Simulation summary

Compound; System; Theory; Remark; SAM thickness (uncoated surface's top atom to molecules' top atom, H atoms excluded) [angstrom]
clean Ta(110); ordered monolayer of the thiol C12H10S (R-SH → RS* + ½ H2, R = biphenyl-4-yl), areal density 3.72 nm⁻², 2-molecule supercell; rev-vdW-DF2; "this kind of calculation missed its lab check; a packing with broken molecules is lower, so the layer may not last"; 9.5
clean Cu(110); ordered monolayer of the amine C8H19N (R-NH2 → RNH2*, R = octyl), areal density 4.46 nm⁻², 2-molecule supercell; rev-vdW-DF2; this kind of calculation missed its lab check; 10.0
clean Au(111); ordered monolayer of the sulfonic acid C12H26O3S (R-SO3H → RSO3* + ½ H2, R = dodecyl), areal density 4.58 nm⁻², 1-molecule supercell; rev-vdW-DF2; "this kind of calculation missed its lab check; without the herringbone reconstruction"; 15.3
clean Rh(111); ordered monolayer of the phosphonic acid C4H11O3P (R-PO(OH)2 → RPO3* + H2, R = butyl), areal density 4.02 nm⁻², 1-molecule supercell; rev-vdW-DF2; this kind of calculation missed its lab check; 6.9
clean W(110); ordered monolayer of the carboxylic acid C12H22O2 (R-COOH → RCOO* + ½ H2, R = undec-10-enyl), areal density 3.54 nm⁻², 1-molecule supercell; rev-vdW-DF2; "this kind of calculation missed its lab check; a carboxylate has bent over, and binds through its carbon too"; 10.7
bare tetragonal SrTiO3(001), SrO-ended; ordered monolayer of the phosphonic acid C6H7O3P (R-PO(OH)2 → RPO3H* + H*, R = phenyl, H* on a surface anion), areal density 3.3 nm⁻², 1-molecule supercell; rev-vdW-DF2; "this kind of calculation missed its lab check; protons moved, so the layer isn't quite the equation's product"; 6.9
clean Ir(111); ordered monolayer of the thiol C11H24OS (R-SH → RS* + ½ H2, R = 11-hydroxyundecyl), areal density 4.49 nm⁻², 2-molecule supercell; rev-vdW-DF2; this kind of calculation missed its lab check; 13.7
clean Ru(10-10); ordered monolayer of the phosphonic acid C12H27O3P (R-PO(OH)2 → RPO3H* + ½ H2, R = dodecyl), areal density 3.49 nm⁻², 2-molecule supercell; rev-vdW-DF2; this kind of calculation missed its lab check; 12.8